* Nb₂WTiO₈ [Cmmm, No. 65]: r2SCAN+rVV10 heat of formation -2.7 eV per atom
* Sc₂InGaO₆ [R3̄, No. 148]: DFT (PBEsol) heat of formation -2.6 eV per atom
* Ga₄AlBN₄Bi₂ [Cm, No. 8]: r2SCAN meta-GGA heat of formation 0.0 eV per atom
* SrCa₈Bi₆ [R3̄, No. 148]: DFT (PBEsol) heat of formation -0.9 eV per atom
* Co₈BC₃ [C2/m, No. 12]: DFT (PBEsol) (remark: doubtful: it relaxed to a cell whose proportions differ from the given one's by over 8%) heat of formation 0.0 eV per atom
* Fe9Al2Ga [Immm]: PET-OMat-S (machine-learned potential) heat of formation -0.2 eV per atom
* ordered Hf₀.₅Zr₀.₅Ge [Pmc2₁, No. 26]: r2SCAN meta-GGA heat of formation -0.8 eV per atom
* VCrRu10 [P1]: MACE-MPA-0 (machine-learned potential) heat of formation 0.0 eV per atom
* Mg₂AgAuO₄ [Cmmm, No. 65]: DFT (PBEsol) heat of formation -1.4 eV per atom
* HgZnSe2 [I-42d]: r2SCAN+SOC (remark: doubtful: it includes the strain energy of another functional's geometry) heat of formation -0.6 eV per atom
* Ca₂La₃Ir₂ [C2/m, No. 12]: DFT (PBEsol) heat of formation -0.4 eV per atom
* inverse Heusler Mn₂FeGa [F4̄3m, No. 216]: HSE06 hybrid DFT (remark: doubtful: it includes the strain energy of another functional's geometry) heat of formation 0.5 eV per atom